First-principles data

Mo6PtRh (Pm-3) was studied in PET-OMAD-S (machine-learned potential), where its shear modulus (Hill average) equals 91.57 GPa, its Young's modulus (Hill average) equals 246.3 GPa, its elastic constant C11 equals 458.5 GPa, its elastic constant C12 equals 167.7 GPa, its elastic constant C44 equals 66.60 GPa and its Poisson's ratio (Hill average) equals 0.345. Within PBEsol+D3(BJ)-ATM+SOC, NaAgPo (#129) is found to have a shear modulus (Hill average) of 6.08 GPa, a Young's modulus (Hill average) of 17.21 GPa, an elastic constant C11 of 60.97 GPa, an elastic constant C12 of 15.04 GPa, an elastic constant C13 of 25.03 GPa and an elastic constant C33 of 50.30 GPa. In3Al3NP5 (P3m1) was studied in PBEsol, where its shear modulus (Hill average) equals 38.35 GPa, its Young's modulus (Hill average) equals 99.58 GPa, its elastic constant C11 equals 139.1 GPa, its elastic constant C12 equals 55.80 GPa, its elastic constant C13 equals 48.13 GPa and its elastic constant C33 equals 158.9 GPa. Within PET-OMAD-S (machine-learned potential), Cs3AgBr4 (#221) is found to have a shear modulus (Hill average) of 6.26 GPa, a Young's modulus (Hill average) of 16.61 GPa, a highest zone-centre vibration of the computed cell of 108.0 cm⁻¹, a Poisson's ratio (Hill average) of 0.327, a longitudinal speed of sound in a polycrystal of 2.412 km/s and a transverse speed of sound in a polycrystal of 1.223 km/s. Ca2CdSnN (#123) was studied in MACE-MPA-0 (machine-learned potential), where its shear modulus (Hill average) equals 28.51 GPa, its Young's modulus (Hill average) equals 72.83 GPa, its elastic constant C11 equals 84.44 GPa, its elastic constant C12 equals 22.44 GPa, its elastic constant C13 equals 50.00 GPa and its elastic constant C33 equals 88.24 GPa. CuNiCo4 (#216) was studied in MACE-MPA-0 (machine-learned potential), where its shear modulus (Hill average) equals 73.97 GPa, its Young's modulus (Hill average) equals 197.6 GPa, its elastic constant C11 equals 275.3 GPa, its elastic constant C12 equals 163.3 GPa, its elastic constant C44 equals 89.09 GPa and its Poisson's ratio (Hill average) equals 0.336. TiCo2Pt (#123) was studied in SevenNet-l3i5 (machine-learned potential), where its shear modulus (Hill average) equals 71.49 GPa, its Young's modulus (Hill average) equals 192.0 GPa, its elastic constant C11 equals 296.8 GPa, its elastic constant C12 equals 165.7 GPa, its elastic constant C13 equals 166.2 GPa and its elastic constant C33 equals 249.5 GPa. Within PBEsol, Li2MnSnSe4 (#82) is found to have a shear modulus (Hill average) of 11.46 GPa, a Young's modulus (Hill average) of 30.86 GPa, a largest spin moment on one atom of 4.134 μB, a Poisson's ratio (Hill average) of 0.346, a longitudinal speed of sound in a polycrystal of 3.397 km/s and a transverse speed of sound in a polycrystal of 1.648 km/s.